Calculated properties

amorphous La2Si2O7, reaction Si-O + CH3OH → Si-OCH3 + H-O of one molecule with one Si-O bond, at one 1.62 Å bond picked for a low transition state, with the attacked Si bonded to 4 O, and the leaving O to 1 Si and 2 La at angles of 85° and 125° to the bond; r2SCAN on r2SCAN+rVV10 geometries (remark: barely checked against measurements; a learned potential made the glass; other bonds change too; probably about 0.2 eV too low, to judge by coupled cluster on molecules; the search is unsure in glasses with a metal); transition-state energy relative to the gas-phase molecule and pristine glass: 0.43 eV
amorphous Si2N2O with 1.7 NH2, 3.4 OH and 3.4 NH per nm², etch step (*NH)2(*O)Si(OH) + HF(g) + NH3(g) → (*NH)2(*O)SiF + H2O(g) + NH3(g) (HF replacing OH, with NH3 as the proton's relay), at the Si that starts bonded to O at 1.62, O at 1.66, N at 1.70 and N at 1.73 Å, whose 1.62 Å bond breaks, 1.18 nm² cell; RPBE//r2SCAN+rVV10 (remark: r2SCAN+rVV10 missed its lab check on barriers; a higher saddle may lie on the way; its edge-sharing tetrahedra may be unusually reactive; one patch of a glass that a learned potential made; one site of one small amorphous model; the saddle covers only a later part of the step; the surface is metastable, as it has a lower form); E(TS) − E(separated reactants): 0.46 eV
amorphous phase of GeS2, reaction Ge-S + HCl → Ge-Cl + H-S of one molecule with one Ge-S bond, at one 2.34 Å bond picked for a low transition state, with the attacked Ge bonded to 2 S, and the leaving S to 2 Ge at an angle of 83° to the bond; rev-vdW-DF2 on r2SCAN+rVV10 geometries (remark: barely checked against measurements; a learned potential made the glass; probably about 0.2 eV too low, to judge by coupled cluster on molecules); transition-state energy relative to the gas-phase molecule and pristine glass: 0.07 eV; Ea (from the molecule's lowest state next to the bond): 0.17 eV
amorphous phase of Zr2Al2O7, reaction Zr-O + H2 → Zr-H + H-O of one molecule with one Zr-O bond, lowest found in a search over such bonds; r2SCAN+rVV10 (remark: barely checked against measurements; a learned potential made the glass; probably about 0.2 eV too low, to judge by coupled cluster on molecules; the search is unsure in glasses with a metal); transition-state energy relative to the gas-phase molecule and pristine glass: 1.02 eV
amorphous phase of SrTiO3, reaction Ti-O + H2 → Ti-H + H-O of one molecule with one Ti-O bond, mean over 3 typical bonds; rev-vdW-DF2 on r2SCAN+rVV10 geometries (remark: barely checked against measurements; a learned potential made the glass; probably about 0.2 eV too low, to judge by coupled cluster on molecules; the search is unsure in glasses with a metal; reducing the cations instead may be far more favourable; at some sites the attacked bond doesn't fully break); transition-state energy relative to the gas-phase molecule and pristine glass: 1.79 eV
hydrogen-containing amorphous carbon (36 at.% H, cell formula C96H54), reaction C-C + HBr → C-Br + H-C of one molecule with one C-C bond, at one 1.57 Å bond picked as typical, with the attacked C bonded to 1 H and 3 C, and the leaving C to 4 C at angles of 98°, 104° and 121° to the bond; r2SCAN+rVV10 (remark: barely checked against measurements; the glass is a bond-switching model; probably about 0.2 eV too low, to judge by coupled cluster on molecules; the highest of 2 saddles; the product is barely a minimum); transition-state energy relative to the gas-phase molecule and pristine glass: 4.11 eV; Ea (from the molecule's lowest state next to the bond): 2.73 eV
amorphous phase of As2Se3, reaction As-Se + HCl → As-Cl + H-Se of one molecule with one As-Se bond, lowest found in a search over such bonds; r2SCAN+rVV10 (remark: barely checked against measurements; a learned potential made the glass; probably about 0.2 eV too low, to judge by coupled cluster on molecules; the attacked bond doesn't fully break); transition-state energy relative to the gas-phase molecule and pristine glass: 0.29 eV
hydroxylated α-quartz SiO2(0001) surface with a geminal silanol density of 9.7 OH/nm², etch step (*O)2SiF(OH) + HF(g) + HF(g) → (*O)SiF2(OH) + *OH + HF(g) (HF breaking the Si-O back bond, with a second HF as the proton's relay), 1.44 nm² cell; HSE06-D3(BJ)//r2SCAN+rVV10 (remark: r2SCAN+rVV10 missed its lab check on barriers; a higher saddle may lie on the way; the saddle may be that of another motion); energy of the transition state relative to the isolated reactants: 0.78 eV
amorphous phase of InGaZnO4, reaction Ga-O + H2O → Ga-OH + H-O of one molecule with one Ga-O bond, at one 1.84 Å bond picked as typical, with the attacked Ga bonded to 4 O, and the leaving O to 2 Ga and 1 Zn at angles of 115° and 122° to the bond; rev-vdW-DF2 on r2SCAN+rVV10 geometries (remark: barely checked against measurements; a learned potential made the glass; other bonds change too; probably about 0.2 eV too low, to judge by coupled cluster on molecules; the search is unsure in glasses with a metal; the attacked bond doesn't fully break; a higher saddle may lie on the way); transition-state energy relative to the gas-phase molecule and pristine glass: 1.82 eV
amorphous phase of ZnSnO3, reaction Sn-O + H2 → Sn-H + H-O of one molecule with one Sn-O bond, at one 1.96 Å bond picked for a low product, with the attacked Sn bonded to 5 O, and the leaving O to 1 Sn and 2 Zn at angles of 110° and 112° to the bond; r2SCAN on r2SCAN+rVV10 geometries (remark: barely checked against measurements; a learned potential made the glass; other bonds change too; probably about 0.2 eV too low, to judge by coupled cluster on molecules; the search is unsure in glasses with a metal; reducing the cations instead may be far more favourable; the attacked bond doesn't fully break); transition-state energy relative to the gas-phase molecule and pristine glass: 1.66 eV; Ea (from the molecule's lowest state next to the bond): 0.92 eV
(2×1) Si(100) with Cl on every dimer atom, one each, etch step (*Si)2(*SiCl)SiCl + Cl(g) → (*Si)2SiCl2 + *SiCl• (Cl• breaking the Si-Si dimer bond; biaxially strained by -2%), 1.14 nm² cell; RPBE//r2SCAN+rVV10 (remark: r2SCAN+rVV10 missed its lab check on barriers; a barrierless path may exist; semilocal DFT tends to lower or remove radicals' barriers; the saddle may be that of another motion; without the halogen atom's spin-orbit coupling); energy of the transition state relative to the isolated reactants: 0.14 eV
porous OSG low-k dielectric (SiCOH) with Si:CH3 = 3:2 (represented by Si27C18O45H54), reaction Si-CH3 + HBr → Si-Br + CH4 of one molecule with one Si-CH3 bond, at one 1.84 Å bond picked as typical, with the attacked Si bonded to 3 O and 1 C, and the leaving C to 3 H and 1 Si at angles of 110°, 111° and 111° to the bond; rev-vdW-DF2 on r2SCAN+rVV10 geometries (remark: barely checked against measurements; the glass is a bond-switching model; probably about 0.2 eV too low, to judge by coupled cluster on molecules); transition-state energy relative to the gas-phase molecule and pristine glass: 1.49 eV; Ea (from the molecule's lowest state next to the bond): 1.88 eV
hydrogen-free a-SiOC containing 9 at.% carbon (Si42C10O64 cell), reaction Si-C + CH3OH → Si-OCH3 + H-C of one molecule with one Si-C bond, at one 1.94 Å bond picked for a low transition state, with the attacked Si bonded to 3 O and 1 C, and the leaving C to 4 Si at angles of 106°, 110° and 114° to the bond; rev-vdW-DF2 on r2SCAN+rVV10 geometries (remark: barely checked against measurements; the glass is a bond-switching model; probably about 0.2 eV too low, to judge by coupled cluster on molecules); transition-state energy relative to the gas-phase molecule and pristine glass: 0.49 eV; Ea (from the molecule's lowest state next to the bond): 1.16 eV
amorphous GeSe, reaction Ge-Se + CH3OH → Ge-OCH3 + H-Se of one molecule with one Ge-Se bond, mean over 3 typical bonds; rev-vdW-DF2 on r2SCAN+rVV10 geometries (remark: barely checked against measurements; a learned potential made the glass; probably about 0.2 eV too low, to judge by coupled cluster on molecules; many such bonds gave no path; at some sites a higher saddle may lie on the way; at some sites it includes a lasting rearrangement of the glass); transition-state energy relative to the gas-phase molecule and pristine glass: 2.20 eV
hydrogenated amorphous silicon carbide (SiC:H) with 42% H (modelled as Si40C44H60), reaction Si-H + CH3OH → Si-OCH3 + H2 of one molecule with one Si-H bond, at one 1.49 Å bond picked for a low transition state, with the attacked Si bonded to 1 H and 3 C, and the leaving H to 1 Si; r2SCAN on r2SCAN+rVV10 geometries (remark: barely checked against measurements; the glass is a bond-switching model; probably about 0.2 eV too low, to judge by coupled cluster on molecules); transition-state energy relative to the gas-phase molecule and pristine glass: 1.48 eV; Ea (from the molecule's lowest state next to the bond): 1.53 eV
amorphous phase of MgSiO3, reaction Si-O + H2 → Si-H + H-O of one molecule with one Si-O bond, at one 1.62 Å bond picked for a low product, with the attacked Si bonded to 4 O, and the leaving O to 1 Si and 2 Mg at angles of 91° and 170° to the bond; PBE0-D3(BJ) on r2SCAN+rVV10 geometries (remark: barely checked against measurements; a learned potential made the glass; other bonds change too; probably about 0.2 eV too low, to judge by coupled cluster on molecules; the search is unsure in glasses with a metal); transition-state energy relative to the gas-phase molecule and pristine glass: 2.52 eV
organosilicate glass (SiCOH) with one methyl group to each Si (modelled as Si22C22O33H66), reaction Si-CH3 + HBr → Si-Br + CH4 of one molecule with one Si-CH3 bond, at one 1.84 Å bond picked for a low transition state, with the attacked Si bonded to 3 O and 1 C, and the leaving C to 3 H and 1 Si at angles of 111°, 111° and 112° to the bond; r2SCAN on r2SCAN+rVV10 geometries (remark: barely checked against measurements; the glass is a bond-switching model; probably about 0.2 eV too low, to judge by coupled cluster on molecules); transition-state energy relative to the gas-phase molecule and pristine glass: 1.28 eV; Ea (from the molecule's lowest state next to the bond): 1.51 eV
bare InAs(001)-β2(2×4), reaction H2O(g) → OH* + H* (dissociative adsorption) at the two atoms of one dimer (bare As and bare As), the dimer is a top one, 2.96 nm² cell; HSE06-D3(BJ)//r2SCAN+rVV10 (remark: r2SCAN+rVV10 missed its lab check on barriers; a higher saddle may lie on the way); apparent activation energy (TS relative to the separated reactants): 2.08 eV; activation energy of the reverse reaction: 0.72 eV
amorphous phase of SnO2, reaction Sn-O + H2 → Sn-H + H-O of one molecule with one Sn-O bond, at one 2.03 Å bond picked as typical, with the attacked Sn bonded to 6 O, and the leaving O to 3 Sn at angles of 107° and 127° to the bond; r2SCAN+rVV10 (remark: barely checked against measurements; a learned potential made the glass; probably about 0.2 eV too low, to judge by coupled cluster on molecules; the search is unsure in glasses with a metal; reducing the cations instead may be far more favourable; the attacked bond doesn't fully break); transition-state energy relative to the gas-phase molecule and pristine glass: 2.10 eV; Ea (from the molecule's lowest state next to the bond): 1.74 eV
hydroxylated monoclinic ZrO2(-111), with 4.5 bridging OH per nm², reaction O-H* + MgCp2 → O-Mg(C5H5)* + CpH (first ligand exchange), 1.33 nm² cell; RPBE//r2SCAN+rVV10 (remark: r2SCAN+rVV10 missed its lab check on barriers; a higher saddle may lie on the way); ΔE‡ relative to separated reactants: 1.01 eV; E(TS) − E(adsorbed products): 0.54 eV
a-Si:H supercell of composition H12Si108 (hydrogen atomic fraction 10%), reaction Si-Si + CH3OH → Si-OCH3 + H-Si of one molecule with one Si-Si bond, lowest found in a search over such bonds; PBE0-D3(BJ) on r2SCAN+rVV10 geometries (remark: barely checked against measurements; a learned potential made the glass; some cells of the glass have a lower form; probably about 0.2 eV too low, to judge by coupled cluster on molecules); transition-state energy relative to the gas-phase molecule and pristine glass: 0.45 eV
amorphous organosilicate dielectric (SiCOH) averaging 0.33 methyl groups per silicon atom (simulated as Si30C10O55H30), reaction Si-CH3 + CH3OH → Si-OCH3 + CH4 of one molecule with one Si-CH3 bond, at one 1.83 Å bond picked for a low product, with the attacked Si bonded to 3 O and 1 C, and the leaving C to 3 H and 1 Si at angles of 110°, 111° and 112° to the bond; r2SCAN+rVV10 (remark: barely checked against measurements; the glass is a bond-switching model; probably about 0.2 eV too low, to judge by coupled cluster on molecules); transition-state energy relative to the gas-phase molecule and pristine glass: 1.81 eV; Ea (from the molecule's lowest state next to the bond): 2.25 eV
amorphous phase of ZrSiO4, reaction Si-O + NH3 → Si-NH2 + H-O of one molecule with one Si-O bond, at one 1.68 Å bond picked as typical, with the attacked Si bonded to 4 O, and the leaving O to 2 Si and 1 Zr at angles of 87° and 123° to the bond; r2SCAN on r2SCAN+rVV10 geometries (remark: barely checked against measurements; a learned potential made the glass; other bonds change too; probably about 0.2 eV too low, to judge by coupled cluster on molecules; the search is unsure in glasses with a metal; the highest of 3 saddles; a higher saddle may lie on the way); transition-state energy relative to the gas-phase molecule and pristine glass: 2.56 eV
amorphous TiSi2O6, reaction Ti-O + NH3 → Ti-NH2 + H-O of one molecule with one Ti-O bond, lowest found in a search over such bonds; PBE0-D3(BJ) on r2SCAN+rVV10 geometries (remark: barely checked against measurements; a learned potential made the glass; probably about 0.2 eV too low, to judge by coupled cluster on molecules; the search is unsure in glasses with a metal; a higher saddle may lie on the way); transition-state energy relative to the gas-phase molecule and pristine glass: 0.13 eV
Si32C16O48H32 model of organosilicate glass (SiCOH) in which one bridge in four is CH2, reaction Si-O + H2S → Si-SH + H-O of one molecule with one Si-O bond, lowest found in a search over such bonds; rev-vdW-DF2 on r2SCAN+rVV10 geometries (remark: barely checked against measurements; the glass is a bond-switching model; probably about 0.2 eV too low, to judge by coupled cluster on molecules); transition-state energy relative to the gas-phase molecule and pristine glass: 1.30 eV
θ-TaN(0001), with a full layer of NH in the places of the next N, reaction N-Ta(NtBu)(NEt2)2* + NH2 → N-Ta(NtBu)(NEt2)(NEtCHMe)* + NH3 (hydrogen abstraction by a radical; following N-H* + Ta(NtBu)(NEt2)3 → N-Ta(NtBu)(NEt2)2* + HNEt2; the grafted Ta is bonded to one N of the surface), 0.89 nm² cell; rev-vdW-DF2//r2SCAN+rVV10 (remark: not checked against measurements; a structure isn't fully relaxed; its electronic state is in doubt); apparent activation energy (TS relative to the separated reactants): -0.36 eV
BSG oxide with a 4:15 B-to-Si atomic ratio (simulation cell Si30B8O72), reaction B-O + HCl → B-Cl + H-O of one molecule with one B-O bond, at one 1.36 Å bond picked as typical, with the attacked B bonded to 3 O, and the leaving O to 1 B and 1 Si at an angle of 143° to the bond; r2SCAN on r2SCAN+rVV10 geometries (remark: barely checked against measurements; the glass is a bond-switching model; probably about 0.2 eV too low, to judge by coupled cluster on molecules; the highest of 2 saddles); transition-state energy relative to the gas-phase molecule and pristine glass: 1.23 eV; Ea (from the molecule's lowest state next to the bond): 1.07 eV
hydroxylated bixbyite Y2O3(111), with 3.1 bridging OH per nm², reaction O-H* + Ti(NMe2)4 → O-Ti(NMe2)3* + HNMe2 (first ligand exchange), 1.94 nm² cell; HSE06-D3(BJ)//r2SCAN+rVV10 (remark: r2SCAN+rVV10 missed its lab check on barriers; a higher saddle may lie on the way); apparent activation energy (TS relative to the separated reactants): -1.31 eV; reverse activation barrier measured from the adsorbed final state: 1.48 eV